## CoHf6As2 in P-62m
DFT (r2SCAN) results
shortest Hf–Co distance: 2.53 Å
shortest Hf–As distance: 2.85 Å

## AgPdSr2N in P4/mmm
DFT (r2SCAN) results
DOS(E_F): 0.35 per eV per atom